Q: What does HSE06 (relaxed in HSE06) give for fluorine interstitial (F_i) in amorphous InGaZnO4 (site where it relaxes to a fluoride ion in charge state -1, F coordinated to two In atoms at 2.21 and 2.32 Å, EF at the CBM, relative to ½F2) (remark: a learned potential made the glass; not checked against measurements; one site in one model)?
A: The formation energy in charge state -1 is -3.00 eV.

Q: What does optB88-vdW//rev-vdW-DF2 give for Mo(HCl)(NH2)Cl2 adsorbed on Mo/N-terminated β-Mo2N(001) (remark: the same calculation in rev-vdW-DF2 missed its lab check; some starts fell apart, so it may be short-lived)?
A: The E_f (vs. Mo(s), HCl(g), NH3(g), H2(g)) is -4.64 eV.

Task: estimate the HSE06 result for interstitial O in amorphous In-Ga-Zn oxide (In:Ga:Zn = 1:2:1) (at a site where it rests at charge 0 as a peroxide ion, with O bonded to Zn at 2.04 Å, Zn at 2.04 Å, Zn at 2.05 Å, and O bonded to Ga at 2.01 Å, In at 2.20 Å, Fermi level at the conduction band minimum, against ½O2) (remark: a learned potential made the glass; not checked against measurements, and a related check on crystals missed; a single hole may be bound too weakly; one site in one model).
Answer: formation energy in charge state -1 0.17 eV

Q: What does HSE06 give for O_i in a-In-Zn-O (In:Zn = 1:3) (at a site where it rests at charge 0 as a peroxide ion, with O bonded to Zn at 1.98 Å, In at 2.13 Å, and O bonded to Zn at 1.95 Å, Zn at 2.16 Å, Zn at 2.19 Å, Fermi level at the conduction band minimum, against ½O2) (remark: a learned potential made the glass; not checked against measurements, and a related check on crystals missed; one site in one model)?
A: The formation energy in charge state 0 is 0.93 eV and the formation energy in charge state -2 is -0.60 eV.

Task: estimate the r2SCAN result for (H2)_i in a-GaZnO (Ga:Zn = 1:5) (mean for sites next to voids, Fermi energy at the conduction band edge, with respect to gaseous H2) (remark: a learned potential made the glass; not checked against measurements).
Answer: defect formation energy (DFE) for q = 0, H2 in molecular form 0.05 eV

Task: estimate the RPBE//rev-vdW-DF2 result for CH3C(CH3)CH3 adsorbate on the silicon-terminated (112) face of tetragonal-phase WSi2 (remark: the same calculation in rev-vdW-DF2 missed its lab check).
Answer: energy of formation from CH4(g) and H2(g) 2.53 eV

Task: estimate the r2SCAN result for interstitial hydrogen near the interface between amorphous Al2O3 and the underlying amorphous SiO2 (d = 1.5 Å from interface 2 into a-SiO2, bonding: 1 O (q = +1), 1 Al (q = -1), EF = VBM of a-Al2O3, reference: molecular H2) (remark: one site in one model; not checked against measurements).
Answer: defect formation energy in charge state +1 -2.40 eV and defect formation energy in charge state -1 3.71 eV

Q: What does r2SCAN give for (O2)_i in a-InZnO (In:Zn = 1:1) (at a site beside a void where it rests at charge 0 as a triplet O2 molecule, with O bonded to In at 2.60 Å, and O bonded to Zn at 2.29 Å, Zn at 2.40 Å, Fermi level at the conduction band minimum, against O2 gas) (remark: a learned potential made the glass; not checked against measurements, and a related check on crystals missed; without dispersion; one site in one model)?
A: The formation energy in charge state 0 is 1.26 eV.

Task: estimate the RPBE//rev-vdW-DF2 result for CH2C(CH)N* on NiSi(010) (Ni/Si termination, cell with b < a < c) (remark: the same calculation in rev-vdW-DF2 missed its lab check).
Answer: E_form (ref. CH4(g), NH3(g), H2(g)) 4.61 eV

Task: estimate the r2SCAN+rVV10//rev-vdW-DF2 result for SiI2N(C(CH3)(NCH3))(CH3) adsorbed on Si-terminated MnP-type RhSi(011) (axes b < a < c) (remark: the same calculation in rev-vdW-DF2 missed its lab check; some starts fell apart, so it may be short-lived).
Answer: ΔE_form against gas-phase CH4, NH3, SiH4, HI and H2 0.07 eV

Task: estimate the r2SCAN result for an H atom in an interstitial position near the boundary between monoclinic HfO2(001) and amorphous SiO2 (1.5 Å into the amorphous SiO2 from interface 1, bonded to 1 O at charge +1, bonded to 1 Hf + 1 Si at charge -1, Fermi level at the VBM of monoclinic HfO2, against H2 molecules) (remark: one site in one model; the H stays a proton, with its electrons on the stack's own atoms; not checked against measurements).
Answer: defect formation energy in charge state 0 1.75 eV

Task: estimate the optB88-vdW//rev-vdW-DF2 result for HCO/CoSi2(110) with mixed Co/Si termination (remark: the same calculation in rev-vdW-DF2 missed its lab check).
Answer: E_form (ref. CH4(g), H2O(g), H2(g)) 1.14 eV

Task: estimate the rev-vdW-DF2 result for CCHCHCHC/Al3Sc(111) with mixed Al/Sc termination (remark: this method missed its lab check).
Answer: energy of formation from CH4(g) and H2(g) 6.02 eV

Q: What does r2SCAN give for (O2)_i in amorphous In–Ga–Zn–O (In:Ga:Zn = 1:3:6) (EF = EC, O2 gas reference, site bordering a void, molecular O2 with S = 1 for q = 0, O–Zn bond length 2.32 Å, other O without metal bonds) (remark: a learned potential made the glass; not checked against measurements, and a related check on crystals missed; without dispersion; one site in one model; includes a lasting rearrangement of the glass)?
A: The formation energy in charge state -2 is -0.77 eV.

Task: estimate the r2SCAN result for the self-trapped-hole peroxide state (q = +2) in a-In-Ga-Zn-O with In:Ga:Zn = 4:1:1 (on atoms at most a few Å from an O site at the VB maximum, starting bond distances to Zn/In/In = 1.98/2.05/2.13 Å, EC − EF = 0, ref. perfect film) (remark: a learned potential made the glass; not checked against measurements, and a related check on crystals missed; one site in one model).
Answer: formation energy in charge state +2 2.21 eV

Task: estimate the HISS result for a substitutional nitrogen impurity (N_O) in amorphous In-Ga-Zn-O of composition In:Ga:Zn = 2:3:1 (O site with Ga–O = 1.98 Å and In–O = 2.14, 2.20, 2.28 Å before defect formation, EF = E_CBM, chemical potentials from ½N2 and ½O2) (remark: a learned potential made the glass; not checked against measurements, and a related check on crystals missed; one site in one model).
Answer: formation energy in charge state +1 5.81 eV and formation energy in charge state -1 3.41 eV